compound; symmetry; method; vL (polycrystal) [km s⁻¹]; isotropic aggregate VS [km s⁻¹]; θD from the mean sound velocity [K]
orthorhombic CaIrAg; Imma, No. 74; PBEsol; 4.255; 2.156; 270.2
K3Sc3Se2STe3; Cm; PBEsol; 4.150; 2.417; 264.2
cubic ZrRuIrAl; F-43m, No. 216; rev-vdW-DF2; 5.690; 3.124; 415.2
orthorhombic SrCuZn2Sn; Imm2, No. 44; PBEsol; 3.978; 2.168; 263.4